According to HSE06//r2SCAN+rVV10, the reaction HCl(g) → Cl(surface) + 1/2 H2(g) on initially bare GaAs(110), after adsorbing 4.4 Cl per nm² (1.35 nm² cell) (remark: r2SCAN+rVV10 missed its lab check on metals; a rebuilt layer, which a real surface needn't reach) has a mean reaction energy (from zero up to this coverage) of -0.72 eV.
According to RPBE//r2SCAN+rVV10, the reaction O(surface) + Cl2(g) → 2 Cl(surface) + 1/2 O2(g) on initially bare MgO(100) after substitution of 2.8 O per nm², each by 2 Cl (1.41 nm^2 surface supercell) (remark: not checked against measurements; a rebuilt layer, which a real surface needn't reach) has a mean reaction energy (from zero up to this coverage) of -0.13 eV.
According to r2SCAN+rVV10, the reaction O(surface) + Br2(g) → 2 Br(surface) + 1/2 O2(g) on m-HfO$_2$($\bar{1}$11), clean before modification, with 1.5 O nm⁻² converted to 2 Br each (1.31 nm^2 surface supercell) (remark: not checked against measurements) has a mean reaction energy (from zero up to this coverage) of -0.94 eV.
According to r2SCAN+rVV10, the reaction H2O(g) → O(surface) + H2(g) on Ru(0001) + 15.9 O/nm² (adsorbed on the bare surface) (0.76 nm^2 surface supercell) (remark: this method missed its lab check) has a mean reaction energy (from zero up to this coverage) of 0.04 eV.
At the rev-vdW-DF2//r2SCAN+rVV10 level, the reaction 1/2 Br2(g) → Br(surface) on Cu(100) + 15.8 Br/nm² (adsorbed on the bare surface) (1.01 nm^2 surface supercell) (remark: r2SCAN+rVV10 missed its lab check; a rebuilt layer, which a real surface needn't reach) shows a mean reaction energy (from zero up to this coverage) of -1.18 eV and a mean reaction energy (from 11.8 per nm² up to this coverage) of -0.67 eV.
At the rev-vdW-DF2//r2SCAN+rVV10 level, the reaction HCl(g) → Cl(surface) + 1/2 H2(g) on Pt(111) + 7.5 Cl/nm² (adsorbed on the bare surface) (0.80 nm^2 surface supercell) (remark: r2SCAN+rVV10 missed its lab check; r2SCAN+rVV10's magnetism here may be an artefact) shows a mean reaction energy (from zero up to this coverage) of -0.42 eV.
At the r2SCAN+rVV10 level, the reaction HCl(g) → Cl(surface) + 1/2 H2(g) on Mo(100) + 7.6 Cl/nm² (adsorbed on the bare surface) (0.79 nm^2 surface supercell) (remark: this method missed its lab check; r2SCAN+rVV10's magnetism here may be an artefact) shows a mean reaction energy (from zero up to this coverage) of -2.32 eV.
At the HSE06//r2SCAN+rVV10 level, the reaction S(surface) + O2(g) → 2 O(surface) + 1/2 S2(g) on 1L-MoS$_2$ after S → 2 O exchange at 8.6 S sites per nm² (1.40 nm^2 surface supercell) (remark: not checked against measurements; a rebuilt layer, which a real surface needn't reach) shows a mean reaction energy (from zero up to this coverage) of -1.21 eV.
According to r2SCAN+rVV10, the reaction O(surface) + F2(g) → 2 F(surface) + 1/2 O2(g) on rearranged form of fluorinated rutile TiO2(110), with terminal F and bridging F, after replacing 5.2 O per nm² by 2 F each (1.15 nm² cell) (remark: not checked against measurements; a rebuilt layer, which a real surface needn't reach; sensitive to the slab's thickness) has a mean reaction energy (from zero up to this coverage) of -4.13 eV.
According to rev-vdW-DF2//r2SCAN+rVV10, the reaction OH(surface) + 1/2 F2(g) → F(surface) + 1/2 O2(g) + 1/2 H2(g) on hydroxylated β-Ga2O3(010), with 5.8 terminal OH and 5.8 bridging OH per nm², after replacing 5.8 OH per nm² by F (1.37 nm² cell) (remark: not checked against measurements) has a mean reaction energy (from zero up to this coverage) of -0.55 eV.
At the r2SCAN+rVV10 level, the reaction HI(g) → I(surface) + 1/2 H2(g) on initially bare Ag(111), after adsorbing 3.5 I per nm² (0.86 nm² cell) (remark: this method missed its lab check) shows a mean reaction energy (from zero up to this coverage) of -1.82 eV.
At the r2SCAN+rVV10 level, the reaction 1/2 F2(g) → F(surface) on W(110) + 10.6 F/nm² (adsorbed on the bare surface) (0.85 nm^2 surface supercell) (remark: this method missed its lab check) shows a mean reaction energy (from zero up to this coverage) of -4.20 eV and a mean reaction energy (from 7.1 per nm² up to this coverage) of -4.17 eV.
According to r2SCAN+rVV10, the reaction N(surface) + 3 HCl(g) → 3 Cl(surface) + NH3(g) on initially bare TiN(111), ending in Ti, after replacing 1.1 N per nm² by 3 Cl each (0.93 nm^2 surface supercell) (remark: not checked against measurements; its electronic state is in doubt) has a mean reaction energy (from zero up to this coverage) of -6.33 eV.
According to rev-vdW-DF2//r2SCAN+rVV10, the reaction HI(g) → I(surface) + 1/2 H2(g) on iodine-modified NiSi(010) (initially bare, 0.9 adsorbed I/nm², Pnma indexing with b as the smallest lattice constant) (1.13 nm^2 surface supercell) (remark: not checked against measurements; the starting surface has a lower form) has a mean reaction energy (from zero up to this coverage) of -1.60 eV.
According to rev-vdW-DF2//r2SCAN+rVV10, the reaction 1/2 Cl2(g) → Cl(surface) on initially bare NiAl(110), after adsorbing 13.0 Cl per nm² (0.92 nm² cell) (remark: r2SCAN+rVV10 missed its lab check; a rebuilt layer, which a real surface needn't reach) has a mean reaction energy (from zero up to this coverage) of -1.88 eV and a mean reaction energy (from 8.7 per nm² up to this coverage) of -1.66 eV.
At the rev-vdW-DF2//r2SCAN+rVV10 level, the reaction HF(g) → HF(surface, split or whole) on HF adsorbed on clean Si(100)-p(2×2) with tilted dimers, 1.7 molecules nm⁻² (1.18 nm^2 surface supercell) (remark: r2SCAN+rVV10 missed its lab check on metals) shows a mean reaction energy (from zero up to this coverage) of -2.84 eV and a mean reaction energy (from 0.8 per nm² up to this coverage) of -2.86 eV.